DFT results

We ran RPBE//r2SCAN+rVV10 on the reaction HfCp(OMe)3 → Hf(OMe)3* + C5H5* (HfCp(OMe)3 = (cyclopentadienyl)trimethoxohafnium) on bare copper(111) (in-plane cell area 0.88 nm²) (remark: not checked against measurements) and found that its energy change of reaction from isolated reactants to adsorbed products is 1.05 eV. When the reaction Al(CH3CH(CH2)CH3)(iPr-amd)* → Al(iPr-amd)* + CH3CH(CH2)CH3* on Al/Co-terminated CoAl(110) (iPr-amd: N,N'-diisopropylacetamidinate) is calculated with optB88-vdW//rev-vdW-DF2 (remark: this method puts whole depositions too far uphill), the reaction energy for separately adsorbed reactants and products is -0.17 eV. When CH$_{3}$* dissociation to CH$_{2}$* + H* at the (211) surface of rhodium is calculated with r2SCAN+rVV10//rev-vdW-DF2 (remark: not checked against measurements; the slab's lower magnetic state isn't used), the reaction energy for separately adsorbed reactants and products is -0.10 eV. We ran rev-vdW-DF2 on the dissociation of adsorbed SiCl$_{2}$CH$_{3}$ into adsorbed CH$_{3}$ and SiCl$_{2}$ on Si-terminated ZrSi$_{2}$(021) (lattice parameters c < a < b) (remark: not checked against measurements) and found that its reaction energy for separately adsorbed reactants and products is -0.24 eV. When the reaction Mo(cyclo[CCHCHCHCH])(Cp)* → Mo(Cp)* + cyclo[CCHCHCHCH]* on Si-terminated Mo3Si(110) is calculated with optB88-vdW//rev-vdW-DF2 (remark: this method puts whole depositions too far uphill), the reaction energy for separately adsorbed reactants and products is -0.22 eV. We ran r2SCAN+rVV10 on the reaction [C8H18O3P]* + Ru(tmm)(CO)3 → [C8H18O3P]Ru(tmm)(CO)2* + CO (Ru(tmm)(CO)3 = tricarbonyl(trimethylenemethane)ruthenium) at a full inhibitor layer of octylphosphonic acid (bound by OctPO3H2 + OH* → PC8H18O3* + H2O; 0.7 per nm²) on methylated a-SiO$_{2}$ (SiOCH model) with 2.8 Si-CH$_{3}$ and 1.4 OH per nm² (in-plane cell area 1.45 nm²) (remark: not checked against measurements; one patch of a glass that a learned potential made; the slab may have a lower form) and found that its energy change of reaction from isolated reactants to adsorbed products is 0.96 eV. When the reaction CH2* + O* → CH* + OH* on Pt(111) is calculated with RPBE//rev-vdW-DF2 (remark: not checked against measurements), the reaction energy for separately adsorbed reactants and products is -0.63 eV. We ran optB88-vdW//rev-vdW-DF2 on the reaction CHNH* → HCN* + H* on Al-terminated Al3Ta(110) (remark: not checked against measurements) and found that its reaction energy for separately adsorbed reactants and products is 0.51 eV. When CH$_{4}$* → CH$_{3}$* + H* on Ir(111) precovered with 7.8 CH/nm² (slab cell with a surface area of 1.03 nm²) is calculated with RPBE//rev-vdW-DF2 (remark: not checked against measurements), the reaction energy for separately adsorbed reactants and products is 0.89 eV. We ran r2SCAN+rVV10 on the reaction PH2(tBu) → PH(tBu)* + H* (PH2(tBu) = (tert-butyl)phosphine) on amorphous Al2O3 with 7.2 OH per nm² (1.11 nm² cell) (remark: not checked against measurements; one patch of a glass that a learned potential made; the slab has a lower form) and found that its energy change of reaction from isolated reactants to adsorbed products is 1.32 eV. When SiH$_{3}$SiH$_{2}$(a) → SiH$_{3}$(a) + SiH$_{2}$(a) at the Si-terminated CoSi$_{2}$(111) surface is calculated with RPBE//rev-vdW-DF2 (remark: not checked against measurements; a bond is so stretched that an adsorbate may be little more than its pieces), the reaction energy for separately adsorbed reactants and products is -0.35 eV. We ran rev-vdW-DF2//r2SCAN+rVV10 on the reaction Ru(tmm)(CO)3 → Ru(tmm)(CO)2* + CO* (Ru(tmm)(CO)3 = tricarbonyl(trimethylenemethane)ruthenium) at a full inhibitor layer of HCOOH (bound by HCOOH → CHO2* + ½ H2; 7.6 per nm²), less one molecule per cell, on bare ruthenium(0001) (in-plane cell area 1.57 nm²) (remark: not checked against measurements; the inhibitors move aside, over an unknown barrier) and found that its energy change of reaction from isolated reactants to adsorbed products is -0.16 eV. When cleavage of hydrogen from surface-bound CH$_{3}$C, with CH$_{2}$C and H both staying adsorbed, on θ-CuAl$_{2}$(001) terminated by aluminum is calculated with RPBE//rev-vdW-DF2 (remark: not checked against measurements), the reaction energy for separately adsorbed reactants and products is 0.82 eV. When the reaction Ti(N(CH3)2)3(NH3)(Cp)* → Ti(N(CH3)2)3(NH2)(Cp)* + H* on N/Ti-terminated TiN(100) is calculated with RPBE//rev-vdW-DF2 (remark: this method puts whole depositions too far uphill), the reaction energy for separately adsorbed reactants and products is 0.09 eV. When C$_{2}$H$_{5}$* dissociation to C$_{2}$H$_{4}$* + H* at the (111) surface of nickel is calculated with r2SCAN+rVV10//rev-vdW-DF2 (remark: not checked against measurements), the reaction energy for separately adsorbed reactants and products is -0.33 eV. We ran r2SCAN+rVV10 on the reaction In (second layer) + Ge (top layer) → In (top layer) + Ge (second layer) (direct exchange between the top two layers; the two bonded atoms swap places directly, with no adatom or vacancy to help) on clean Ge(001)-2×1 (2.56 nm² cell) (remark: not checked against measurements) and found that its energy of reaction is -0.56 eV and its ΔE$_{rxn}$, product at the best site found is -0.67 eV. We ran r2SCAN+rVV10 on the reaction Al(CH3)3(g) + NH2* → NH(Al(CH3)2)* + CH4(g) (exchange with a surface group; the two bonds swap partners) at a surface In atom on otherwise hydrogen-covered InN(0001) surface (three out of four top-layer atoms carry H, as does an In next to the site, 1.30 nm² simulation cell) (remark: not checked against measurements; other bonds change too; the surface rearranged as it relaxed) and found that its reaction energy from separated reactants to separated products is -1.30 eV, its reaction energy to the adsorbed product state, referenced to the separated reactants, before desorption is -1.42 eV and its product desorption energy is 0.11 eV. When the reaction Cl* + H* → HCl(g) (recombinative desorption; both atoms leave one Ge atom) with both atoms from the first of two neighbouring top atoms that aren't dimerised (GeH-Cl and GeH-H) on otherwise H-covered Ge(001)-2×1 at ε∥ = −3.0% (in-plane supercell area 2.41 nm²) is calculated with RPBE//r2SCAN+rVV10 (remark: not checked against measurements), the reaction energy including product desorption is 0.74 eV, the energy of reaction to the adsorbed products (desorption not included) is 0.77 eV and the product desorption energy is -0.03 eV. When the reaction [C2F3O2]* + Ru(tmm)(CO)3 → [C2F3O2]Ru(tmm)(CO)2* + CO (Ru(tmm)(CO)3 = tricarbonyl(trimethylenemethane)ruthenium) at a full inhibitor layer of CF3COOH (bound by CF3COOH + NH2* → C2O2F3* + NH3; 3.4 per nm²), less one molecule per cell, on a-Si$_{3}$N$_{4}$ with 4.3 NH$_{2}$/nm² and 4.3 NH/nm² (in-plane cell area 1.16 nm²) is calculated with ωB97M-V//r2SCAN+rVV10 (remark: not checked against measurements; its edge-sharing tetrahedra may be unusually reactive; one patch of a glass that a learned potential made; the separated products may be too high; the slab has a lower form), the reaction energy from the separated reactants to the separated products is 0.77 eV. We ran optB88-vdW//rev-vdW-DF2 on the reaction Mo((CH3)3CN)2Cl2* + AlH3* → Mo((CH3)3CN)2Cl* + AlH3Cl* on Mo(110) (remark: this method puts whole depositions too far uphill; a bond is so stretched that an adsorbate may be little more than its pieces) and found that its reaction energy for separately adsorbed reactants and products is 0.41 eV. When the reaction pyridine → C5H5N* (in which the surface's Si-Si bond parts) on Si(100) (2×1) reconstructed surface with every dimer atom capped by one H (in-plane cell area 1.18 nm²) is calculated with HSE06-D3(BJ)//r2SCAN+rVV10 (remark: not checked against measurements), the energy change of reaction from isolated reactants to adsorbed products is -0.20 eV. We ran RPBE//rev-vdW-DF2 on cleavage of fluorine from surface-bound MoF$_{3}$, with MoF$_{2}$ and F both staying adsorbed, on tetragonal MoSi$_{2}$(112) terminated by silicon (remark: this method puts whole depositions too far uphill; the surface itself rearranges) and found that its reaction energy for separately adsorbed reactants and products is -0.39 eV. We ran r2SCAN on r2SCAN+rVV10 geometries on the reaction Si-CH3 + NH3 → Si-NH2 + CH4 of one molecule with one Si-CH3 bond in hydrogenated amorphous silicon carbonitride (SiCN:H) with 39% H (modelled as Si36N22C28H54) (at one 1.87 Å bond picked for a low transition state, with the attacked Si bonded to 2 N and 2 C, and the leaving C to 3 H and 1 Si at angles of 109°, 110° and 114° to the bond) (remark: the same calculation in r2SCAN+rVV10 missed its lab check on reaction energies; the glass is a bond-switching model) and found that its overall reaction energy from the separated molecule and glass to the reacted glass and gaseous by-product (negative if exothermic) is -0.94 eV. We ran r2SCAN+rVV10 on the reaction Si-O + H2O → Si-OH + H-O of one molecule with one Si-O bond in amorphous phase of Y$_{2}$Si$_{2}$O$_{7}$ (one representative site: d(Si–O) = 1.62 Å, attacked Si neighbors 4 O, leaving O neighbors 1 Si + 2 Y, ∠Si–O–X = 96°, 122° from this bond) (remark: this method missed its lab check on reaction energies; a learned potential made the glass; other bonds change too; the search is unsure in glasses with a metal; the molecule splits at another bond first; the attacked bond doesn't fully break) and found that its reaction energy relative to the gas-phase molecule and the pristine glass (negative = exothermic) is 0.96 eV. When the reaction Cl* + H* → HCl(g) (recombinative desorption) at the two atoms of one dimer (Si-Cl and Si-H) on otherwise uncovered Si$_{0.75}$Ge$_{0.25}$(001)-2×1, commensurate with the silicon lattice at −1.0% strain (in-plane supercell area 2.36 nm²) is calculated with r2SCAN+rVV10 (remark: not checked against measurements; one random arrangement of the alloy), the reaction energy including product desorption is 2.86 eV. When O$_{2}$* → 2 O* on Al/Rh-terminated RhAl(110) is calculated with rev-vdW-DF2 (remark: not checked against measurements), the reaction energy for separately adsorbed reactants and products is -4.45 eV. When the reaction In (second layer) + Si (top layer) → In (top layer) + Si (second layer) (direct exchange between the top two layers; the two bonded atoms swap places directly, with no adatom or vacancy to help) on clean Si(001)-(2×1) under +1.5% biaxial strain (in-plane supercell area 2.44 nm²) is calculated with HSE06-D3(BJ)//r2SCAN+rVV10 (remark: not checked against measurements), the energy of reaction is -0.65 eV. When the reaction BH2N(C(CH3)(NCH3))(CH3)* → BHN(C(CH3)(NCH3))(CH3)* + H* on Co(0001) is calculated with RPBE//rev-vdW-DF2 (remark: not checked against measurements), the reaction energy for separately adsorbed reactants and products is 0.43 eV. When surface decomposition of CH$_{3}$C(CH)OH* to CH$_{3}$C(CH)O* + H* on the Al termination of RuAl(100) is calculated with RPBE//rev-vdW-DF2 (remark: not checked against measurements), the reaction energy for separately adsorbed reactants and products is -0.98 eV. We ran r2SCAN+rVV10 on the reaction H2 → H* + H* (dissociative adsorption) on bare amorphous InGaZnO4 (1.16 nm² cell) (remark: not checked against measurements; a product with both H on O may be much lower; one patch of a glass that a learned potential made) and found that its ΔE from reactants at infinite separation to product is -0.61 eV. When the reaction SiClF3* → SiF3* + Cl* on Si-terminated PtSi(011) (axes b < a < c) is calculated with rev-vdW-DF2 (remark: not checked against measurements), the reaction energy for separately adsorbed reactants and products is -1.30 eV. When the reaction GeH3* → GeH2* + H* (decomposition of an adsorbed fragment; the group's H moves to a surface Si atom that is three or more bonds from its site, and its Ge atom bonds to a surface Si atom that is bonded to its site) at the two atoms of one dimer (Si-GeH3 and Si-H) on otherwise bare Si(001)-2×1 with one C atom in the nearest like top site that isn't bonded to the site (in-plane supercell area 2.36 nm²) is calculated with HSE06-D3(BJ)//r2SCAN+rVV10 (remark: not checked against measurements; a bare dimer is flat rather than buckled in some state), the energy of reaction is 0.02 eV and the ΔE$_{rxn}$, product at the best site found is -0.91 eV.